Relaxed structures from a DFT study of atomic Cl adsorbed on Ni/Si-terminated NiSi(111) precovered with 0.6 iPr-dad per nm²

They can include metastable forms and reference structures, such as a clean host or a free molecule. Learned potentials proposed many of the starting structures, and made any amorphous part.

A slab (C8ClH16N2Ni56Si64), relaxed in rev-vdW-DF2 with the first 68 atoms held:
147
Lattice="12.7812 0 0 -2.3901 12.0786 0 0 0 25" pbc="T T F"
Si 12.391 1.375 6
Si 5.402 4.395 6
Si 11.195 7.415 6
Si 4.207 10.434 6
Ni 7.761 0.351 6.214
Ni 0.773 3.371 6.214
Ni 6.566 6.391 6.214
Ni -0.422 9.41 6.214
Si 2.795 2.331 6.349
Si 8.588 5.351 6.349
Si 1.6 8.37 6.349
Si 7.393 11.39 6.349
Si 8.068 2.721 6.425
Si 1.08 5.741 6.425
Si 6.873 8.76 6.425
Si -0.115 11.78 6.425
Ni 10.09 1.681 6.56
Ni 3.102 4.701 6.56
Ni 8.895 7.721 6.56
Ni 1.907 10.74 6.56
Si 5.46 0.657 6.774
Si 11.253 3.677 6.774
Si 4.265 6.697 6.774
Si 10.058 9.716 6.774
Ni 4.741 2.824 7.511
Ni 10.534 5.844 7.511
Ni 3.546 8.863 7.511
Ni 9.339 11.883 7.511
Ni 1.213 1.257 7.78
Ni 7.007 4.277 7.78
Ni 0.018 7.296 7.78
Ni 5.811 10.316 7.78
Si 7.483 0.404 8.517
Si 0.494 3.424 8.517
Si 6.288 6.443 8.517
Si -0.701 9.463 8.517
Ni 8.646 2.4 8.731
Ni 1.658 5.42 8.731
Ni 7.451 8.439 8.731
Ni 0.463 11.459 8.731
Si 10.668 1.36 8.866
Si 3.16 1.75 8.942
Si 3.68 4.379 8.866
Si 8.953 4.77 8.942
Si 9.473 7.399 8.866
Si 1.965 7.789 8.942
Si 2.485 10.419 8.866
Si 7.758 10.809 8.942
Ni 5.182 0.71 9.077
Ni 10.975 3.73 9.077
Ni 3.987 6.749 9.077
Ni 9.78 9.769 9.077
Si 6.345 2.706 9.291
Si -0.643 5.725 9.291
Si 5.15 8.745 9.291
Si -1.838 11.765 9.291
Ni -0.167 1.853 10.028
Ni 5.627 4.873 10.028
Ni -1.362 7.892 10.028
Ni 4.432 10.912 10.028
Ni 9.087 0.286 10.296
Ni 2.099 3.305 10.296
Ni 7.892 6.325 10.296
Ni 0.903 9.345 10.296
Si 8.368 2.453 11.033
Si 1.38 5.472 11.033
Si 7.173 8.492 11.033
Si 0.185 11.512 11.033
Ni 2.534 7.459 11.231
Ni 8.328 10.478 11.233
Ni 3.73 1.449 11.258
Ni 9.53 4.461 11.252
Si 5.738 0.362 11.411
Si 11.018 0.769 11.449
Si 11.531 3.394 11.418
Si 4.561 6.412 11.416
Si 10.342 9.416 11.415
Si 4.043 3.812 11.451
Si 9.846 6.803 11.458
Si 2.836 9.826 11.494
Ni 6.054 2.742 11.577
Ni -0.914 5.749 11.577
Ni 4.862 8.775 11.575
Ni -2.125 11.788 11.579
Si 1.451 1.702 11.734
Si 7.247 4.73 11.758
Si 0.248 7.778 11.776
Si 6.037 10.777 11.793
Ni 7.679 0.877 12.527
Ni -0.504 9.951 12.54
Ni 6.5 6.927 12.595
Ni 0.633 3.921 12.678
Ni 2.936 5.348 12.841
Ni 8.751 8.34 12.828
Ni 9.937 2.291 12.854
Ni 1.76 11.397 12.857
Si 9.203 4.367 13.639
Si 2.195 7.415 13.625
Si 7.981 10.365 13.635
Ni 11.485 0.388 13.665
Si 3.441 1.359 13.673
Ni 4.5 3.452 13.67
Ni 10.367 6.457 13.683
Ni 3.319 9.515 13.724
Ni 1.093 1.466 13.895
Si 6.452 2.338 13.937
Ni 6.836 4.61 13.92
Si 11.916 2.649 13.988
Si -0.333 5.544 14.016
Si 4.894 5.84 13.95
Ni -0.133 7.759 13.963
Si 5.259 8.395 13.951
Si 10.665 8.842 14.027
Ni 5.642 10.662 13.99
Si -1.809 11.302 13.983
Si 3.717 11.895 14.019
Si 9.279 0.486 14.223
Si 2.28 3.505 14.207
Si 8.138 6.563 14.23
Si 1.108 9.63 14.255
N 11.945 3.311 15.608
C -0.306 4.635 15.847
H 4.17 4.019 16.031
N 2.101 4.117 15.966
H 10.954 1.654 16.314
Cl 7.825 6.939 16.293
H 9.308 3.522 16.373
C 1.034 4.742 16.407
H -0.999 5.259 16.434
C 11.269 2.63 16.731
C 3.364 4.172 16.771
H 3.476 6.351 16.755
H 3.235 2.039 17.191
C 10.011 3.362 17.205
H 1.176 5.451 17.231
H 0.335 1.788 17.511
C 3.607 5.511 17.455
C 3.381 2.986 17.732
H 10.242 4.341 17.653
H 4.648 5.535 17.81
C 12.242 2.348 17.875
H 9.498 2.761 17.971
H 4.353 2.942 18.245
H -0.189 3.284 18.34
H 2.958 5.669 18.33
H 2.588 3.081 18.49
H 11.746 1.755 18.658

A slab (C8ClH16N2Ni56Si64), relaxed in rev-vdW-DF2 with the first 68 atoms held:
147
Lattice="12.7812 0 0 -2.3901 12.0786 0 0 0 25" pbc="T T F"
Si 12.391 1.375 6
Si 5.402 4.395 6
Si 11.195 7.415 6
Si 4.207 10.434 6
Ni 7.761 0.351 6.214
Ni 0.773 3.371 6.214
Ni 6.566 6.391 6.214
Ni -0.422 9.41 6.214
Si 2.795 2.331 6.349
Si 8.588 5.351 6.349
Si 1.6 8.37 6.349
Si 7.393 11.39 6.349
Si 8.068 2.721 6.425
Si 1.08 5.741 6.425
Si 6.873 8.76 6.425
Si -0.115 11.78 6.425
Ni 10.09 1.681 6.56
Ni 3.102 4.701 6.56
Ni 8.895 7.721 6.56
Ni 1.907 10.74 6.56
Si 5.46 0.657 6.774
Si 11.253 3.677 6.774
Si 4.265 6.697 6.774
Si 10.058 9.716 6.774
Ni 4.741 2.824 7.511
Ni 10.534 5.844 7.511
Ni 3.546 8.863 7.511
Ni 9.339 11.883 7.511
Ni 1.213 1.257 7.78
Ni 7.007 4.277 7.78
Ni 0.018 7.296 7.78
Ni 5.811 10.316 7.78
Si 7.483 0.404 8.517
Si 0.494 3.424 8.517
Si 6.288 6.443 8.517
Si -0.701 9.463 8.517
Ni 8.646 2.4 8.731
Ni 1.658 5.42 8.731
Ni 7.451 8.439 8.731
Ni 0.463 11.459 8.731
Si 10.668 1.36 8.866
Si 3.16 1.75 8.942
Si 3.68 4.379 8.866
Si 8.953 4.77 8.942
Si 9.473 7.399 8.866
Si 1.965 7.789 8.942
Si 2.485 10.419 8.866
Si 7.758 10.809 8.942
Ni 5.182 0.71 9.077
Ni 10.975 3.73 9.077
Ni 3.987 6.749 9.077
Ni 9.78 9.769 9.077
Si 6.345 2.706 9.291
Si -0.643 5.725 9.291
Si 5.15 8.745 9.291
Si -1.838 11.765 9.291
Ni -0.167 1.853 10.028
Ni 5.627 4.873 10.028
Ni -1.362 7.892 10.028
Ni 4.432 10.912 10.028
Ni 9.087 0.286 10.296
Ni 2.099 3.305 10.296
Ni 7.892 6.325 10.296
Ni 0.903 9.345 10.296
Si 8.368 2.453 11.033
Si 1.38 5.472 11.033
Si 7.173 8.492 11.033
Si 0.185 11.512 11.033
Ni 9.527 4.44 11.238
Ni 8.338 10.479 11.214
Ni 3.723 1.442 11.271
Ni 2.536 7.488 11.256
Si 5.741 0.371 11.413
Si 11.541 3.368 11.432
Si 4.55 6.415 11.408
Si 9.828 6.805 11.444
Si 10.338 9.428 11.409
Si 11.028 0.75 11.487
Si 4.041 3.807 11.458
Si 2.847 9.85 11.457
Ni 6.054 2.74 11.573
Ni -0.925 5.742 11.58
Ni 4.864 8.79 11.58
Ni -2.115 11.785 11.575
Si 0.257 7.739 11.733
Si 1.437 1.726 11.754
Si 7.233 4.743 11.791
Si 6.058 10.78 11.787
Ni 7.692 0.88 12.535
Ni 6.486 6.922 12.537
Ni 0.69 3.916 12.59
Ni -0.562 9.954 12.673
Ni 9.933 2.288 12.849
Ni 2.963 5.362 12.828
Ni 8.742 8.325 12.845
Ni 1.744 11.392 12.851
Si 9.177 4.328 13.633
Si 8.042 10.399 13.61
Ni 11.555 0.42 13.722
Si 3.357 1.373 13.662
Ni 4.51 3.459 13.678
Ni 10.286 6.428 13.659
Si 2.252 7.393 13.672
Ni 3.311 9.495 13.675
Ni 1.045 1.709 13.928
Si 6.446 2.331 13.934
Ni -0.102 7.517 13.894
Si 5.267 8.384 13.947
Si 11.85 2.809 14.031
Ni 6.834 4.608 13.983
Si -0.616 5.281 13.991
Si 4.904 5.843 14.014
Si 10.713 8.689 13.978
Ni 5.651 10.657 13.967
Si -1.539 11.57 14.011
Si 3.718 11.887 13.966
Si 9.311 0.468 14.239
Si 2.316 3.639 14.244
Si 8.08 6.52 14.232
Si 1.091 9.543 14.202
N 10.766 9.336 15.605
C -1.493 10.663 15.843
N 0.912 10.146 15.966
H 2.982 10.057 16.029
Cl 2.024 4.066 16.299
H 9.799 7.664 16.309
H 8.134 9.515 16.374
C -0.154 10.772 16.405
H -2.188 11.283 16.433
C 10.103 8.643 16.728
H 4.672 0.284 16.818
C 2.173 10.184 16.772
H 2.052 8.037 17.131
C 8.837 9.357 17.206
H -0.014 11.478 17.233
H -0.821 7.817 17.502
C 2.407 11.504 17.495
C 2.197 8.97 17.698
H 9.06 10.335 17.661
C 11.082 8.368 17.869
H 3.443 11.517 17.863
H 8.33 8.746 17.968
H 3.17 8.915 18.206
H -1.357 9.307 18.335
H 1.749 11.636 18.368
H 1.406 9.041 18.461
H 10.594 7.77 18.652

A slab (C8ClH16N2Ni56Si64), relaxed in rev-vdW-DF2 with the first 68 atoms held:
147
Lattice="12.7812 0 0 -2.3901 12.0786 0 0 0 25" pbc="T T F"
Si 12.391 1.375 6
Si 5.402 4.395 6
Si 11.195 7.415 6
Si 4.207 10.434 6
Ni 7.761 0.351 6.214
Ni 0.773 3.371 6.214
Ni 6.566 6.391 6.214
Ni -0.422 9.41 6.214
Si 2.795 2.331 6.349
Si 8.588 5.351 6.349
Si 1.6 8.37 6.349
Si 7.393 11.39 6.349
Si 8.068 2.721 6.425
Si 1.08 5.741 6.425
Si 6.873 8.76 6.425
Si -0.115 11.78 6.425
Ni 10.09 1.681 6.56
Ni 3.102 4.701 6.56
Ni 8.895 7.721 6.56
Ni 1.907 10.74 6.56
Si 5.46 0.657 6.774
Si 11.253 3.677 6.774
Si 4.265 6.697 6.774
Si 10.058 9.716 6.774
Ni 4.741 2.824 7.511
Ni 10.534 5.844 7.511
Ni 3.546 8.863 7.511
Ni 9.339 11.883 7.511
Ni 1.213 1.257 7.78
Ni 7.007 4.277 7.78
Ni 0.018 7.296 7.78
Ni 5.811 10.316 7.78
Si 7.483 0.404 8.517
Si 0.494 3.424 8.517
Si 6.288 6.443 8.517
Si -0.701 9.463 8.517
Ni 8.646 2.4 8.731
Ni 1.658 5.42 8.731
Ni 7.451 8.439 8.731
Ni 0.463 11.459 8.731
Si 10.668 1.36 8.866
Si 3.16 1.75 8.942
Si 3.68 4.379 8.866
Si 8.953 4.77 8.942
Si 9.473 7.399 8.866
Si 1.965 7.789 8.942
Si 2.485 10.419 8.866
Si 7.758 10.809 8.942
Ni 5.182 0.71 9.077
Ni 10.975 3.73 9.077
Ni 3.987 6.749 9.077
Ni 9.78 9.769 9.077
Si 6.345 2.706 9.291
Si -0.643 5.725 9.291
Si 5.15 8.745 9.291
Si -1.838 11.765 9.291
Ni -0.167 1.853 10.028
Ni 5.627 4.873 10.028
Ni -1.362 7.892 10.028
Ni 4.432 10.912 10.028
Ni 9.087 0.286 10.296
Ni 2.099 3.305 10.296
Ni 7.892 6.325 10.296
Ni 0.903 9.345 10.296
Si 8.368 2.453 11.033
Si 1.38 5.472 11.033
Si 7.173 8.492 11.033
Si 0.185 11.512 11.033
Ni 3.724 1.417 11.229
Ni 8.339 10.475 11.223
Ni 9.521 4.462 11.27
Ni 2.537 7.49 11.258
Si 5.745 0.366 11.406
Si 11.526 3.368 11.421
Si 4.549 6.407 11.413
Si 9.831 6.826 11.434
Si 10.346 9.43 11.421
Si 2.853 9.846 11.449
Si 11.027 0.748 11.493
Si 4.03 3.79 11.482
Ni 6.05 2.733 11.568
Ni -0.934 5.75 11.586
Ni 4.869 8.78 11.581
Ni -2.112 11.787 11.575
Si 0.257 7.742 11.736
Si 1.438 1.738 11.774
Si 7.229 4.728 11.753
Si 6.06 10.777 11.79
Ni 7.695 0.878 12.534
Ni 0.684 3.91 12.531
Ni 6.48 6.919 12.585
Ni -0.549 9.957 12.672
Ni 2.941 5.346 12.839
Ni 1.747 11.389 12.843
Ni 9.936 2.295 12.856
Ni 8.757 8.342 12.855
Si 3.375 1.369 13.623
Si 8.04 10.398 13.631
Ni 11.567 0.425 13.724
Ni 4.499 3.46 13.713
Si 9.156 4.331 13.66
Ni 10.284 6.43 13.657
Si 2.262 7.394 13.669
Ni 3.323 9.493 13.661
Si 6.419 2.31 13.934
Ni 6.809 4.581 13.913
Ni -0.095 7.508 13.899
Si 5.287 8.409 13.948
Ni 1.057 1.732 13.962
Si 11.862 2.817 14.039
Si -0.617 5.267 13.978
Si 4.877 5.837 13.988
Si 10.728 8.698 14.01
Ni 5.656 10.672 13.975
Si -1.498 11.598 14
Si 3.717 11.883 13.957
Si 9.322 0.475 14.236
Si 8.086 6.548 14.211
Si 1.106 9.536 14.198
Si 2.295 3.596 14.251
N 10.834 9.386 15.62
C -1.419 10.716 15.826
H 3.039 10.078 15.998
N 0.969 10.158 15.96
Cl 7.536 6.665 16.267
H 9.852 7.761 16.405
C -0.079 10.817 16.389
H -2.107 11.347 16.412
H 8.304 9.734 16.579
C 10.228 8.722 16.791
C 2.238 10.177 16.752
H 4.744 0.273 16.868
H 2.129 8.02 17.044
H 0.074 11.534 17.204
H -0.681 7.821 17.436
C 9.042 9.501 17.363
C 2.476 11.471 17.517
C 2.284 8.933 17.638
H 9.36 10.444 17.836
C -1.511 8.402 17.863
H 3.513 11.468 17.883
H 3.271 8.864 18.119
H 8.538 8.898 18.132
H -1.103 9.322 18.316
H 1.512 8.976 18.422
H 1.819 11.577 18.395
H 10.808 7.814 18.67
